{"formula": "Au1 La2 Mg4 Pt1", "sg": "Amm2", "xc": "r²SCAN", "elastic constant (C44) [GPa]": 26.2, "elastic constant (C55) [GPa]": 30.7, "elastic constant (C66) [GPa]": 49.1}
{"formula": "Co1 Ge4 Pt3 Y2", "sg": "P-4m2", "xc": "r²SCAN", "elastic constant (C11) [GPa]": 181, "elastic constant (C12) [GPa]": 97.6, "elastic constant (C13) [GPa]": 130, "elastic constant (C33) [GPa]": 183, "elastic constant (C44) [GPa]": 49.8, "elastic constant (C66) [GPa]": 40.3}
{"formula": "SrCa3Rh", "sg": "Pm", "xc": "r²SCAN", "elastic constant (C44) [GPa]": 14.0, "elastic constant (C55) [GPa]": 12.2, "elastic constant (C66) [GPa]": 10.5, "elastic constant (C15) [GPa]": 1.6, "elastic constant (C25) [GPa]": 0.2, "elastic constant (C35) [GPa]": 1.0}
{"formula": "Pt1 Rh5 V6", "sg": "Immm", "xc": "r²SCAN", "elastic constant (C44) [GPa]": 131, "elastic constant (C55) [GPa]": 181, "elastic constant (C66) [GPa]": 133}
{"formula": "Ir1 Si2 Ti2", "sg": "P4/mbm", "xc": "r²SCAN", "elastic constant (C11) [GPa]": 400, "elastic constant (C12) [GPa]": 148, "elastic constant (C13) [GPa]": 105, "elastic constant (C33) [GPa]": 278, "elastic constant (C44) [GPa]": 127, "elastic constant (C66) [GPa]": 148}
{"formula": "O4 Sc2 Y1", "sg": "Cmcm", "xc": "r²SCAN", "elastic constant (C44) [GPa]": 101, "elastic constant (C55) [GPa]": 86.1, "elastic constant (C66) [GPa]": 124}
{"formula": "Ti16C5N3", "sg": "Cm", "xc": "r²SCAN", "elastic constant (C44) [GPa]": 63.9, "elastic constant (C55) [GPa]": 64.3, "elastic constant (C66) [GPa]": 92.3, "elastic constant (C15) [GPa]": -9.3, "elastic constant (C25) [GPa]": 1.1, "elastic constant (C35) [GPa]": -0.4}
{"formula": "Mn1 Sn4", "sg": "I4/mmm", "xc": "r²SCAN", "elastic constant (C11) [GPa]": 87.7, "elastic constant (C12) [GPa]": 42.3, "elastic constant (C13) [GPa]": 32.8, "elastic constant (C33) [GPa]": 96.1, "elastic constant (C44) [GPa]": 20.1, "elastic constant (C66) [GPa]": 35.6}